A15 trichromium silicide was studied in PET-OMat (a learned potential that was trained on PBE), at its own relaxed structure and not DFT's, where its E_f equals -0.3 eV/atom. Experiment gives it a formation enthalpy of -30 kcal/mol, or -0.325 eV/atom (298 K).
SbAs in R3m was studied in PBEsol, where its E_f equals 0.0 eV/atom.